polar o-Hf$_{0.5}$Zr$_{0.5}$O$_2$ with 6.25% of the cations replaced by Y and 1.56% of the O sites left vacant as compensation ((001) film at +2% biaxial strain, one quasi-random Hf15Zr15Y2O63 cell) was studied in r2SCAN+rVV10, where its Y effective coordination number equals 6.3, its average length of bonds to Y equals 2.275 Å, its Hf effective coordination number equals 6.6, its average length of bonds to Hf equals 2.143 Å, its Zr effective coordination number equals 6.5 and its average length of bonds to Zr equals 2.152 Å.